Calculations on a film of trigonal La2O3(0001) on hexagonal Co(0001) with r²SCAN+rVV10 (remark: this method missed its lab check) yield a static permittivity of the film's bulk crystal along the normal of 24.9 and an electronic permittivity of the film's bulk crystal along the normal of 4.42.

With r²SCAN with HSE06 band edges, we obtain for Ni2In3 on 6H-SiC(0001) (remark: this method failed its lab check) an electron barrier of 1.05 eV and a hole barrier of 1.85 eV.

Calculations on the Ge/Si0.8125Ge0.1875 heterojunction, (001) orientation, at the in-plane lattice constant of Si0.21875Ge0.78125 with HSE06+SOC yield an electron barrier from the first layer into the second of -0.592 eV, a hole barrier from the first layer into the second of 0.546 eV, a computed first layer's gap of 0.708 eV and a computed second layer's gap of 0.662 eV.

With r²SCAN with HSE06 band edges, we obtain for a Re/N-terminated diamond(100) stack (remark: this method failed its lab check) an electron barrier of 3.21 eV and a hole barrier of 2.09 eV.

With r²SCAN+rVV10, we obtain for a film of rhombohedral NiTiO3(0001) on tetragonal BaSe3(100) a work of separation of 0.50 J/m², a shortest distance across of 2.48 Å and an interface dipole of 0.43 eV.

With r²SCAN, we obtain for a-SiO2/largely crystalline HfO2 with a layer of (Gd,Zr)Ox, Gd:Zr = 50:50 (remark: a learned potential made the glass) a threshold shift of -0.202 V, an added thickness of 2.659 Å and an energy per cation from its crystalline oxide of 0.105 eV.

Calculations on an YSn3/SiGe(110) stack with r²SCAN yield an interface energy of 0.34 J/m².

Calculations on the LaAl0.5Lu0.5O3/PbSnO3 heterojunction, (001) orientation, at the in-plane lattice constant of PbSnO3 with a dielectric-dependent hybrid+SOC yield a hole barrier from the first layer into the second of -0.507 eV, a computed first layer's gap of 6.409 eV and a computed second layer's gap of 3.003 eV.

Calculations on a film of 4H SiC(10-10) on cubic BaS(100) with r²SCAN+rVV10 yield a work of separation of 0.86 J/m², a shortest distance across of 2.26 Å and an interface dipole of 2.48 eV.

Calculations on the tetragonal W5Si3(110)/hexagonal CuI(11-20) interface with r²SCAN+rVV10 with HSE06 band edges (remark: this method failed a lab check: a barrier's change between two metals on one substrate) yield an electron barrier of 1.16 eV and a hole barrier of 1.43 eV.

With r²SCAN+rVV10 with HSE06 band edges, we obtain for the hexagonal NiSb(10-11)/tetragonal PbTiO3(100) interface (remark: this method failed a lab check: a barrier's change between two metals on one substrate) an electron barrier of 1.04 eV and a hole barrier of 1.82 eV.

With HSE06+SOC, we obtain for the Zn0.9375Cd0.0625S0.375Se0.625/Ge0.96875Sn0.03125 heterojunction, (110) orientation, at the in-plane lattice constant of Ge (remark: this method failed a lab check: barrier for electrons) an electron barrier from the first layer into the second of -0.047 eV.

Calculations on Pt2Si(001)/Si(001) interface with B substituted for Si (impurity sheet density 1.69×10¹⁴ cm⁻²) with HSE06 (remark: an idealized interface; the same calculation in r2SCAN failed its lab check) yield a shift of the electron barrier (doped less clean) of 0.71 eV.

With HSE06+SOC, we obtain for Si0.09375Ge0.90625/ZnS0.5Se0.125Te0.375 on Ge(110) a hole barrier from the first layer into the second of 1.140 eV, a computed first layer's gap of 0.749 eV and a computed second layer's gap of 2.164 eV.

With r²SCAN+rVV10, we obtain for Fm-3m Pt(100) on P-1 HfZrO4(101) [baddeleyite (-101)] a shortest distance across of 1.97 Å and an interface dipole of 0.87 eV.

Calculations on the orthorhombic SrSn(001)/tetragonal Ba2PbO4(112) interface with r²SCAN+rVV10 with HSE06 band edges (remark: this method failed a lab check: a barrier's change between two metals on one substrate) yield an electron barrier of -0.26 eV and a hole barrier of 2.67 eV.

Calculations on a film of cubic LaH2(110) on orthorhombic CaSc2O4(001) with r²SCAN+rVV10 (remark: this method failed a lab check: work of separation) yield a work of separation of 0.99 J/m².

With r²SCAN+rVV10, we obtain for I41md NbAs(103) on Pnma YScO3(100) (remark: this method failed a lab check: work of separation) a work of separation of 1.07 J/m².

With a dielectric-dependent hybrid+SOC, we obtain for the Ba0.5Sr0.5HfO3/LaGa0.25Sc0.75O3 heterojunction, (001) orientation, at the in-plane lattice constant of Ba0.5Sr0.5HfO3 (remark: this method failed a lab check: barrier for electrons) an electron barrier from the first layer into the second of 0.688 eV.

With r²SCAN+rVV10, we obtain for a film of orthorhombic LaScO3(100) on cubic Fe(110) (remark: this method missed its lab check) an electronic permittivity of the film along the normal of 4.65.

With r²SCAN, we obtain for the GaN–a-Sc0.6Ti0.4O1.24N0.31 interface (remark: a learned potential made the glass) an insulator density of 3.693 g/cm³ and an insulator's optical permittivity of 5.086.

With r²SCAN+rVV10, we obtain for a film of tetragonal AlInP2(100) [zincblende (110)] on tetragonal AlInAs2(112) [zincblende (110)], fit 3 a work of separation of 1.90 J/m², a shortest distance across of 2.39 Å and an interface dipole of 0.17 eV.

With r²SCAN, we obtain for a TiRu/Ge(100) stack an interface energy of 1.30 J/m².

With r²SCAN+rVV10 with dielectric-dependent hybrid r²SCAN band edges, we obtain for tetragonal Ga2AsP(112) [zincblende (110)]/tetragonal CuInS2(110), fit 2 (remark: not checked against measurements) a valence offset (film less substrate) of 0.20 eV and a conduction offset (film less substrate) of 0.89 eV.

With r²SCAN+rVV10, we obtain for a film of orthorhombic NbB(010) on cubic SiGe(110) (remark: this method failed a lab check: work of separation) a work of separation of 4.00 J/m².

Calculations on SrSnO3/Ba0.5Sr0.5HfO3 on Ba0.5Sr0.5HfO3(001) with a dielectric-dependent hybrid+SOC yield a hole barrier from the first layer into the second of -0.137 eV, a computed first layer's gap of 3.923 eV and a computed second layer's gap of 6.000 eV.

With r²SCAN+rVV10, we obtain for I4/mmm Sr2TiO4(001) on Cmcm AgCuS(010) a work of separation of 0.61 J/m², a shortest distance across of 2.17 Å and an interface dipole of -2.43 eV.

Calculations on Ir(111) on top of ZrSi(111) (FeB structure) with r²SCAN+rVV10 yield a spacing of 1.35 Å.

Calculations on interstitial Cl at the SiO2/Si(001) interface, rough model (impurity sheet density 1.69×10¹⁴ cm⁻²) with r²SCAN (remark: another sort of site lies lower; a lone dopant may differ; an idealized interface; this method failed its lab check) yield a segregation energy (from the interior of Si) of -2.52 eV and a potential step from the dopant (rise of SiO2's bands against Si's) of -0.34 eV.

Calculations on the Si(100)–a-TiO2 interface with r²SCAN with dielectric-dependent hybrid r²SCAN band edges (remark: a learned potential made the glass; doubtful; this method failed its lab check) yield a photoemission threshold of 1.15 eV.

Calculations on GdSi2 on GaN(10-10) with r²SCAN with HSE06 band edges (remark: this method failed its lab check; 4f levels left out) yield an electron barrier of 0.97 eV and a hole barrier of 2.19 eV.

With r²SCAN, we obtain for an YIn/diamond(100) stack an interface energy of 1.98 J/m².